Computed values

PBEsol on r2SCAN+rVV10 geometries gives a freestanding (101)-oriented ZrO2 thin film 8 cation layers thick, cut from the ferroelectric orthorhombic Pca2_1 phase (c is the polar axis, 1 O per 37 Å² exchanged for F on each surface (2 F per O), faces assigned from the as-cleaved polarization) (remark: not checked against measurements; the film left that phase as it relaxed, and what it became depends on the search) an excess energy normalised to surface area, averaged over both sides, taking the crystal and free HF and H2O at 0 K as zero of 0.304 J m-2, a formation energy relative to bulk monoclinic P21/c and gas-phase HF and H2O at 0 K of 140.2 meV per cation, a formation energy of the F-substituted slab from the clean slab and HF with loss of H2O, per O replaced by 2 F (negative if favourable) of -3.425 eV and a vacuum-level shift on going from the negatively to the positively polarised face of 0.00 eV. r2SCAN on r2SCAN+rVV10 geometries gives a freestanding (111)-oriented HfO2 thin film 2 cation layers thick, cut from the ferroelectric orthorhombic Pca2_1 phase (polar axis along c, clean surfaces) (remark: not checked against measurements; includes the effect of the field from its faces' net charge) a surface excess energy per unit area relative to the parent crystal, averaged over both sides of 1.363 J m-2 and a relative energy ΔE referenced to monoclinic P21/c bulk of 1016.8 meV per cation. r2SCAN+rVV10 predicts that a freestanding (111)-oriented Hf0.5Zr0.5O2 thin film 5 cation layers thick, cut from the ferroelectric orthorhombic Pca2_1 phase (polar c axis, layer-by-layer Hf/Zr ordering, 6 adsorbed H2O per face per 45 Å² surface unit cell) (remark: not checked against measurements; includes the effect of the field from its faces' net charge) has a surface excess energy per unit area relative to the parent crystal and gaseous H2O at 0 K, averaged over both sides of -0.694 J m-2 and an energy with respect to the bulk monoclinic (P21/c) phase and isolated H2O at 0 K of -157.9 meV per cation.